Simulation summary

We ran HSE06 on Ni on Al's site in wurtzite AlN (space group P63mc) (charge +1, spin 1, about C3v symmetry, nucleus: Al with 4 N at 1.88 to 1.90 Å, 3.14 Å from the atom with the most spin, mean of 6 alike) (remark: may be spin-contaminated) and found that its local spin population from Voronoi analysis is 0.008 electrons, its net p-electron spin within the atom's projector augmented-wave sphere is 0.002 electrons and its d-projected spin magnetization within the atom's PAW sphere is 0.003 electrons.
We ran RPBE//r²SCAN+rVV10 on the reaction O-H* + O-Ta(NMe2)4* → (O)2Ta(NMe2)3* + HNMe2 (later ligand exchange; following O-H* + Ta(NMe2)5 → O-Ta(NMe2)4* + HNMe2; the grafted Ta is bonded to two O of the surface) on hydroxylated monoclinic ZrO2(001), with 7.5 bridging OH per nm² (1.07 nm² cell) (remark: not checked against measurements) and found that its reaction energy at the most stable site found, to the separated products is -0.93 eV and its reaction energy to the adsorbed products, before desorption is -1.19 eV.
We ran RPBE//rev-vdW-DF2 on the reaction Al(dmap)(CH3)2* → Al(CH3)2* + dmap* on Ni(111) (dmap: 1-dimethylamino-2-propoxide) (remark: only an estimate, as no saddle converged; further bonds break past the saddle) and found that its transition-state energy referenced to the vapour-phase reactant is 2.09 eV.
When the aqueous deprotonation step [Mg(C6H5O7)(H2O)3]⁻ → [Mg(C6H5O7)(OH)(H2O)2]²⁻ + H⁺ (ligand, in any protonation state: citrate) is calculated with PBE0-D3(BJ)/SMD//B3LYP-D4 with 12 explicit outer waters (remark: the same calculation in ωB97M-V/SMD missed its lab check; the method's mean absolute error on like measurements is 2.2 log units), the dissociation constant (pKa, 25 °C) is 12.5.
When a V_O–2H complex near the a-Al2O3/β-Ga2O3(-201) interface (0.7 Å into the amorphous Al2O3 from interface 2) is calculated with HSE06 (remark: one site in one model; the passivant doesn't stay bonded at the defect; its depth differs with its charge; this method missed its lab check), the ε(+4/+2) − E_VBM(β-Ga2O3) is 3.00 eV.
We ran ωB97M-V/SMD//B3LYP-D4 on the aqueous cleavage of the Si-N bond of Si(NH2)2(OH)-NHSiH3 (a cluster model of silicon nitride) by H3PO4 (1 further explicit water, etchant at 1 mol/L, associative path) (remark: this method missed its lab check; probably overstates the barrier, as another protonated group would leave first; ωB97M-V's Si-N barriers are far below those from measured etch rates) and found that its ΔG‡(25 °C, largest rise from reactants or any earlier minimum) is 40.7 kJ/mol and its log10 of the per-bond transition state theory rate in s⁻¹ at 25 °C in 1 M etchant is 5.7.
We ran transition-state theory on PBEsol with r²SCAN+rVV10's prefactor on a single Ga adatom on the Ir(100) surface (remark: the same calculation in r2SCAN+rVV10 missed its lab check on barriers; the prefactor is assumed, and may be tenfold off) and found that its Γ_ex per path for adatom exchange with a surface atom at 25 °C is 1.6e-15 s⁻¹, its Γ_ex per path for adatom exchange with a surface atom at 100 °C is 5.8e-10 s⁻¹, its Γ_ex per path for adatom exchange with a surface atom at 250 °C is 0.0012 s⁻¹ and its Γ_ex per path for adatom exchange with a surface atom at 400 °C is 3.9 s⁻¹.
We ran RPBE on rescaled r²SCAN geometries on the bound vacancy–bromine pair in Pd (space group #225) (remark: not checked against measurements; run without spin, though r2SCAN would give the crystal moments; the small cell strains the interstitial, raising its energy) and found that its common logarithm of the vacancy content per matrix atom that puts half of the Br in Br–vacancy complexes at 100 °C is -50.6, its common logarithm of the vacancy content per matrix atom that puts half of the Br in Br–vacancy complexes at 400 °C is -28.8 and its common logarithm of the vacancy content per matrix atom that puts half of the Br in Br–vacancy complexes at 800 °C is -18.8.
When an In atom (with a share of the trapped electrons; neighbours O at 2.05, 2.18 and 2.24 Å; nearest metal In at 2.69 Å; 2.12 Å from the defect) at an O vacancy holding one H (charge -1; as H on metal; the missing O was bonded to 4 In; nearest metals In at 1.8 Å, In at 2.1 Å, In at 2.5 Å, In at 2.5 Å and Ga at 3.4 Å) in amorphous In-Ga-Zn oxide (In:Ga:Zn = 4:1:1) is calculated with HSE06 ΔSCF on r²SCAN geometries (remark: not checked against measurements; a learned potential made the glass; it may ionize in a larger cell; metals trap two of the electrons, and in HSE06 such forms are almost never as stable as charge +1; without the cell's charged background, about 0.2 eV higher per unit of positive charge), the indium 3d core-level binding energy minus its mean value in the film without defects is -0.19 eV.
When the reaction O-Ti(NEtMe)3* + H2O → O-Ti(NEtMe)2(OH)* + HNEtMe (co-reactant's ligand exchange; following O-H* + Ti(NEtMe)4 → O-Ti(NEtMe)3* + HNEtMe; the grafted Ti is bonded to one O of the surface) on OH-terminated anatase TiO2(001) with 4.7 terminal OH groups per nm² (1.28 nm² cell) is calculated with rev-vdW-DF2//r²SCAN+rVV10 (remark: not checked against measurements; the starting surface has a lower form), the ΔE_ads before reaction (negative if bound) is -0.29 eV, the energy of the separated products relative to the separated reactants is -0.49 eV, the reaction energy from separated reactants to adsorbed products, before desorption is -0.77 eV and the desorption energy of the volatile product is 0.28 eV.
We ran LAK on r²SCAN geometries on an In atom (bonded to 6 O; 2.87 Å from the defect) at interstitial H (charge +1; as a hydroxyl; nearest metals Zn at 2.3 Å, In at 2.5 Å, In at 2.6 Å, In at 2.8 Å and In at 2.9 Å) in a-InZnO (In:Zn = 1:2) (remark: such values missed their lab check, which had only other elements; a learned potential made the glass) and found that its QCC C_Q for In-115 is 212 MHz.
When HCHO(ads) → HCO(ads) + H(ads) on Ru(0001) at a CH3 precoverage of 5.9 nm⁻² (1.02 nm² cell) is calculated with rev-vdW-DF2 (remark: this method missed its lab check on clean surfaces' barriers; any barrier to entering the layer is left out), the transition-state energy referenced to the vapour-phase reactant is -1.03 eV.
When a Zn atom (bonded to 4 O at 1.91 to 2.31 Å) in a-GaZnO (Ga:Zn = 1:1) (defect-free, quenched sample 3) is calculated with r2SCAN (remark: such values missed their lab check; a learned potential made the glass), the C_Q(⁶⁷Zn) is 36.5 MHz and the quadrupolar asymmetry is 0.54.
When Zr diffusion along the Σ13 (320)[001] symmetric tilt grain boundary in fcc Cu is calculated with r2SCAN (remark: this method missed its lab check; may depend on the cell's width), the change in diffusion activation energy from bulk to boundary (direction of lowest activation energy) is -0.08 eV and the E_a,gb(min) − E_a,bulk + ΔE_seg is -1.37 eV.
We ran LAK on r²SCAN geometries on an In atom (neighbours O at 2.07, 2.08, 2.12, 2.17 and 2.21 Å; nearest metal In at 3.12 Å; 2.23 Å from the defect) at an O vacancy (charge +2; the missing O was bonded to 3 In; nearest metals In at 2.0 Å, In at 2.1 Å, In at 2.2 Å, In at 3.4 Å and In at 3.6 Å) in a-In2O3 (remark: such values missed their lab check, which had only other elements; a learned potential made the glass) and found that its QCC C_Q for In-115 is -145 MHz and its quadrupolar asymmetry is 0.20.
When the gas-phase dissociation MgCp(vinyl)⁺ → MgCp + C2H3⁺ is calculated with ωB97M-V//ωB97X-D3(BJ) (remark: not checked against measurements), the reaction energy for dissociation at 0 K is 3.43 eV.
When the aqueous cleavage of the Si-O bond of SiF3-OZr(OH)3 (a cluster model of a silicate of Zr) by water (helped by H3PO4) (3 further explicit waters, etchant at 1 mol/L, associative path) is calculated with PBE0-D3(BJ)/SMD//B3LYP-D4 (remark: this method missed its lab check; the change with temperature is unreliable; the metal has fewer neighbors than in many solids, so may react far more easily than its film; the metal may hold too few waters; forms with a further bridge, which can be much lower, were left out), the log10 of the per-bond transition state theory rate in s⁻¹ at 80 °C in 1 M etchant is 6.6 and the log10 of the per-bond transition state theory rate in s⁻¹ at 160 °C in 1 M etchant is 7.8.
We ran LAK on r²SCAN geometries on an O atom (bonded to 3 In and 1 Zn; 3.99 Å from the defect) at an O vacancy with one H 4.3 Å away (charge +1; as H on metal; the missing O was bonded to 3 Ga and 1 Zn; the metals nearest to the vacant site are Ga at 2.1 Å, Zn at 2.2 Å, Ga at 2.4 Å, Ga at 2.5 Å and Ga at 3.1 Å) in low-density amorphous InGaZnO4 (5.53 g/cm³) (remark: such values missed their lab check; a learned potential made the glass; the structure isn't a minimum in HSE06) and found that its C_Q (e²qQ/h) of ¹⁷O is -2.39 MHz.
We ran transition-state theory with Eckart tunneling on ωB97M-V//ωB97X-D3(BJ) on the gas-phase protolysis NbCp(CO)4 + N2H4 → Nb(NH2NH)(CO)4 + CpH (remark: this method missed its lab check on rates) and found that its log10 of the reaction efficiency k/k_coll at 100 °C in the high-pressure limit is -26.2, its log10 of the reaction efficiency k/k_coll at 200 °C in the high-pressure limit is -21.9, its log10 of the reaction efficiency k/k_coll at 300 °C in the high-pressure limit is -19.1 and its log10 of the reaction efficiency k/k_coll at 400 °C in the high-pressure limit is -17.1.
We ran rev-vdW-DF2 on outward F diffusion at the Si-terminated (112) surface of tetragonal MoSi2 (the most weakly bound atom of an adsorbed layer of 9.7 F atoms/nm² (8 per cell), with the others left on the surface, from its most stable site up to 2.15 Å deep to that on the surface) (remark: not checked against measurements; a whole plane shifted sideways, so it may depend on the slab's size; a lower route may have been missed) and found that its overall activation barrier E_a (not ZPE-corrected) is 0.64 eV.
We ran r2SCAN on F on N's site at the threading edge (a-type) dislocation in GaN (space group P63mc) (Burgers vector 1/3⟨11-20⟩, line along [0001], glide plane (1-100), core structure: 5/7 ring, one defect per 10.4 Å of line) (remark: this method missed its lab check in Si) and found that its defect–dislocation interaction energy, attraction counted as positive, Fermi energy 1.14 eV above the valence band edge is 2.70 eV and its defect–dislocation interaction energy, attraction counted as positive, Fermi energy 1.99 eV above the valence band edge is 4.40 eV.
We ran rev-vdW-DF2 on the elementary step CHCHCHC* + O* → CCHCHC* + OH* on Rh(100) (remark: this method missed its lab check) and found that its E_a relative to separately adsorbed reactants is 0.85 eV.
We ran optB88-vdW//rev-vdW-DF2 on the reaction H2* → 2 H* on Al/Ir-terminated IrAl(110) precovered with 3.9 Al per nm² (1.02 nm² cell) (remark: the same calculation in rev-vdW-DF2 missed its lab check on clean surfaces' barriers; the clean surface's value is doubtful; it binds differently on the clean surface) and found that its change in transition-state energy from the clean surface, with both energies relative to the gas is 1.04 eV.
We ran RPBE//rev-vdW-DF2 on MoO2Cl2(ads) → MoO2Cl(ads) + Cl(ads) on Mo(321) at a CH3 precoverage of 7.2 nm⁻² (1.11 nm² cell) (remark: the layer rearranges into a higher form than its reference, and a lower one may exist; the barrier may be too high, as the path starts above the reactants' lowest state; the search may have missed a lower arrangement of the layer; no saddle was found on the path) and found that its proposed-path barrier height above the adsorbed initial state is 0.62 eV.
When Mn on In's site at the P core of the Lomer edge dislocation in InP (space group F-43m) (Burgers vector 1/2⟨110⟩, line along ⟨110⟩, glide plane (001), core structure: 5/7 ring, one defect per 16.7 Å of line) is calculated with r2SCAN (remark: the crystal between the cell's cores is strongly sheared), the nearest-neighbor distance of Mn at the dislocation core, charge state -1 is 2.49 Å, the Löwdin atomic charge of Mn at the dislocation core (defect charge state -1) is 1.10 e, the m_Hirshfeld(Mn) at the dislocation core, q = -1 is 4.45 μ_B, the lowest-energy site to core center distance (q = -1) is 3.2 Å and the excess Voronoi volume, in the undecorated dislocation core, of the lowest-energy site for defect charge -1 is 7.1 %.
We ran LDA on PBEsol geometries on amorphous Ti45Al30O25 (melt-quenched) (remark: a learned potential made the glass) and found that its DOS at E_F is 0.66 states/(eV atom).
When V_O defect in the interface region of SiO2 on GaN(1-100) (2.3 Å into the amorphous SiO2 from interface 1, at a site bonded to 2 Si, Fermi level at the VBM of GaN, against O2 molecules) is calculated with HISS (remark: one site in one model; not checked against measurements), the defect formation energy E_f for q = +2 is 2.34 eV, the defect formation energy E_f for q = +1 is 4.57 eV and the defect formation energy E_f for q = 0 is 5.88 eV.
We ran DD-PBE0 on HSE06 geometries on the (N(O) + Al(Zr)) complex in HfZrO4 (space group #7) (polar orthorhombic phase, Hf and Zr in alternate (001) planes, charge +1, spin 1/2, on the O site with 1 Hf and 2 Zr at a mean 2.11 Å, about C1 symmetry, nucleus: Zr with 7 O at 2.09 to 2.31 Å, 3.13 Å from the atom with the most spin) (remark: the isotropic part is numerically unsure by about 3 MHz; the isotropic part lacks core polarization) and found that its a_iso(⁹¹Zr) is -16.4 MHz.
We ran rev-vdW-DF2//r²SCAN+rVV10 on the reaction Ga(C2H5)2* + F* + C2H6(g) → Ga(C2H5)3* + HF(g) at the added Ga atom (originally bonded to 6 F) on GaF3(01-12) with an extra GaF3 formula unit (2.01 nm² cell) (remark: not checked against measurements; a state may be metastable) and found that its energy change on ligand uptake is 1.65 eV.
When an In atom (bonded to 5 O at 2.04 to 2.23 Å) (the higher in coupling of 2 such) in a-InZnO (In:Zn = 5:1) (defect-free, quenched sample 5) is calculated with HSE06 on r²SCAN geometries (remark: such values missed their lab check, which had only other elements; a learned potential made the glass), the QCC C_Q for In-115 is 139 MHz.
We ran PBEsol ΔSCF on r²SCAN+rVV10 geometries on an O atom (in CHO; bonded to C, and to Si of the surface) of reacted HCOOH (split into OH (on Si) and CHO (on N and Si)) on clean β-Si3N4(0001) surface (coverage 0.67 per nm²) (remark: not checked against measurements; the surface is metastable, as it has a lower form; other products may be lower; less sure, as electrons probably drifted into a level that the hole pulls down) and found that its O 1s XPS chemical shift referenced to the O atom bonded to C in the free HCOOH molecule is 0.11 eV.
We ran RPBE//r²SCAN+rVV10 on the reaction H2 → H* + H* (dissociative adsorption) on bare β-Ga2O3(010) (1.37 nm² cell) (remark: not checked against measurements) and found that its ΔE_ads before reaction (negative if bound) is 0.03 eV and its energy change from the separated reactants to the product, at the best site located is -1.17 eV.